Simulation summary

Crystal	Symmetry	System	Theory	Result
rhombohedral GaAlN2	R3m	-1% isotropic strain within the (10-10) plane	DFT (r2SCAN)	E_strained − E_unstrained 2.936 meV atom⁻¹; average in-plane stress (σxx + σyy)/2 (tensile > 0) -4.357 GPa
monoclinic RbPBr6	C2/m	biaxially strained by +3% in the (001) plane, cell otherwise fixed	MS1	E_strained − E_unstrained 1.726 meV atom⁻¹; average in-plane stress (σxx + σyy)/2 (tensile > 0) 0.300 GPa
ZnIn2Se4	P-42m	-2% biaxial strain in the (001) plane	PET-OMat-S (machine-learned potential)	E_strained − E_unstrained 3.293 meV atom⁻¹; average in-plane stress (σxx + σyy)/2 (tensile > 0) -0.953 GPa
rhombohedral CdAl4P4Te	R3m	-1% axial strain in the [11-20] direction	DFT (PBEsol)	E_strained − E_unstrained 0.720 meV atom⁻¹; uniaxial normal stress (compression negative) -1.026 GPa
orthorhombic Ta2ZnAl	Amm2	+2% isotropic strain within the (001) plane	PET-MAD-S 1.6 (machine-learned potential)	E_strained − E_unstrained 12.14 meV atom⁻¹; average in-plane stress (σxx + σyy)/2 (tensile > 0) 5.827 GPa
tetragonal Be2SSe	P-4m2	-1.6% axial strain in the [110] direction	CHGNet 0.3.0 (machine-learned potential)	E_strained − E_unstrained 0.708 meV atom⁻¹; uniaxial normal stress (compression negative) -0.876 GPa
beta-WP2	-	biaxially strained by +2% in the (001) plane, cell otherwise fixed	PET-OMAD-S (machine-learned potential)	E_strained − E_unstrained 15.60 meV atom⁻¹; average in-plane stress (σxx + σyy)/2 (tensile > 0) 8.313 GPa
cubic Ba2AuP	Fm-3m	+0.75% isotropic strain within the (111) plane	DFT (PBEsol)	E_strained − E_unstrained 0.790 meV atom⁻¹; average in-plane stress (σxx + σyy)/2 (tensile > 0) 0.579 GPa
2H-AlN	-	-0.8% isotropic strain within the (11-20) plane	rMS-RPBEl	E_strained − E_unstrained 1.834 meV atom⁻¹; average in-plane stress (σxx + σyy)/2 (tensile > 0) -3.181 GPa
triclinic BeAg2GeTe3Se	P1	+3% isotropic strain within the (001) plane	DFT-LDA	E_strained − E_unstrained 8.120 meV atom⁻¹; average in-plane stress (σxx + σyy)/2 (tensile > 0) 1.699 GPa
zinc-blende CdSe	F-43m	+2% axial strain in the [110] direction	Stillinger-Weber (force field)	E_strained − E_unstrained 2.726 meV atom⁻¹; uniaxial normal stress (compression negative) 1.570 GPa
hexagonal GaTe	-	under +3.6% shear between [11-20] and [1-100]	r2SCAN+D3(BJ)	E_strained − E_unstrained 3.728 meV atom⁻¹; shear stress τ 1.090 GPa
rock-salt PbSe	Fm-3m	+2.4% isotropic strain within the (110) plane	DFT (PBEsol)	E_strained − E_unstrained 9.594 meV atom⁻¹; average in-plane stress (σxx + σyy)/2 (tensile > 0) 2.202 GPa
cubic MnFe2Si	Fm-3m	+1.5% axial strain in the [001] direction	PET-OMat-S (machine-learned potential)	E_strained − E_unstrained 1.635 meV atom⁻¹; uniaxial normal stress (compression negative) 3.170 GPa
orthorhombic Y2Fe4Si3Ge	Amm2	-2.4% isotropic strain within the (001) plane	PET-OMat-S (machine-learned potential)	E_strained − E_unstrained 10.22 meV atom⁻¹; average in-plane stress (σxx + σyy)/2 (tensile > 0) -4.279 GPa
rhombohedral InAl4P5	R3m	+0.5% isotropic strain within the (0001) plane	BLYP+D3(BJ)	E_strained − E_unstrained 0.609 meV atom⁻¹; average in-plane stress (σxx + σyy)/2 (tensile > 0) 0.881 GPa
monoclinic GaAl3P3Sb	Cm	-3% axial strain in the [010] direction	DFT (r2SCAN)	E_strained − E_unstrained 8.192 meV atom⁻¹; uniaxial normal stress (compression negative) -3.942 GPa
3C-Ag	-	+2% axial strain in the [110] direction	MEAM (force field)	E_strained − E_unstrained 1.698 meV atom⁻¹; uniaxial normal stress (compression negative) 1.523 GPa
CdZn3Se4	R3m	-1.2% biaxial strain in the (11-20) plane	DFT (PBEsol)	E_strained − E_unstrained 2.315 meV atom⁻¹; average in-plane stress (σxx + σyy)/2 (tensile > 0) -1.306 GPa
OsSi4P4	P1	+3% uniaxial strain along [010], other dimensions held	DFT (PBEsol)	E_strained − E_unstrained 11.59 meV atom⁻¹; uniaxial normal stress (compression negative) 7.236 GPa
rhombohedral YSc2In2N5	R-3m	biaxially strained by -2.25% in the (0001) plane, cell otherwise fixed	DFT (PBEsol)	E_strained − E_unstrained 20.22 meV atom⁻¹; average in-plane stress (σxx + σyy)/2 (tensile > 0) -11.95 GPa
monoclinic Ba2CaWO6	C2/m	ε = +2% along [001], all other strain components zero	rev-vdW-DF2	E_strained − E_unstrained 3.796 meV atom⁻¹; uniaxial normal stress (compression negative) 3.916 GPa
triclinic WMo2	P-1	+3% isotropic strain within the (010) plane	PET-MAD-S 1.6 (machine-learned potential)	E_strained − E_unstrained 31.07 meV atom⁻¹; average in-plane stress (σxx + σyy)/2 (tensile > 0) 10.22 GPa
trigonal B3As2Sb	P3m1	-0.75% isotropic strain within the (10-10) plane	PET-OMat-S (machine-learned potential)	E_strained − E_unstrained 1.525 meV atom⁻¹; average in-plane stress (σxx + σyy)/2 (tensile > 0) -2.155 GPa
trigonal InGaSTe	P-3m1	-1% isotropic strain within the (0001) plane	PBEsol+D3	E_strained − E_unstrained 1.621 meV atom⁻¹; average in-plane stress (σxx + σyy)/2 (tensile > 0) -0.867 GPa
tetragonal Zn3S2Te	I-4m2	+2.4% isotropic strain within the (001) plane	DFT (PBEsol)	E_strained − E_unstrained 5.482 meV atom⁻¹; average in-plane stress (σxx + σyy)/2 (tensile > 0) 1.837 GPa
YLu2F3Br6	C2/m	-0.5% uniaxial strain along [001]	optB88-vdW	E_strained − E_unstrained 0.073 meV atom⁻¹; uniaxial normal stress (compression negative) -0.175 GPa
rock-salt SrO	Fm-3m	-1.2% isotropic strain within the (110) plane	PET-OMAD-S (machine-learned potential)	E_strained − E_unstrained 2.769 meV atom⁻¹; average in-plane stress (σxx + σyy)/2 (tensile > 0) -2.221 GPa
trigonal Ge2Si	P-3m1	+1.5% isotropic strain within the (0001) plane	DFT (r2SCAN)	E_strained − E_unstrained 5.594 meV atom⁻¹; average in-plane stress (σxx + σyy)/2 (tensile > 0) 2.955 GPa
hexagonal Rb2Ga2SiGe	P-6m2	+1% isotropic strain within the (0001) plane	DFT-LDA	E_strained − E_unstrained 2.295 meV atom⁻¹; average in-plane stress (σxx + σyy)/2 (tensile > 0) 1.265 GPa
antiperovskite Sr3SnO	Pm-3m	-1.6% uniaxial strain along [001]	SCAN	E_strained − E_unstrained 2.514 meV atom⁻¹; uniaxial normal stress (compression negative) -1.596 GPa
tetragonal Cd2SSe	P-4m2	+3% isotropic strain within the (110) plane	DFT (r2SCAN)	E_strained − E_unstrained 5.915 meV atom⁻¹; average in-plane stress (σxx + σyy)/2 (tensile > 0) 1.192 GPa